Simulation summary

Al3PAsSb (No. 44), (010) facet, 4.1 Å thick film by PBE → surface energy 0.54 J/m2
Na2LiTe3 (No. 63), (100) facet, 21.1 Å thick film by PBEsol → surface energy 0.30 J/m2
rutile SnO2, (110) facet, 10.2 Å thick film by SevenNet-l3i5 (machine-learned potential) → surface energy 1.05 J/m2
γ′-TaCo3, (111) facet, 4.1 Å thick film by MACE-MPA-0 (machine-learned potential) → surface energy 2.52 J/m2
MgO (No. 225), (001) facet, 12.6 Å thick film by PBE+D3 → surface energy 1.41 J/m2 [observed: surface energy = 1.15 J/m² (single crystal, (001) face, 298 K, in air, cleavage)]
HfVO4 (No. 4), (001) facet, 5.0 Å thick film by PBEsol → surface energy 2.39 J/m2
Sc3Al2N5 (C2/m), (100) surface, 4.4 Å film by PBEsol → surface energy 3.47 J/m2
ordered GaP0.5Sb0.5 (No. 156), (11-20) facet, 6.2 Å thick film by PET-OMAD-S (machine-learned potential) → surface energy 0.52 J/m2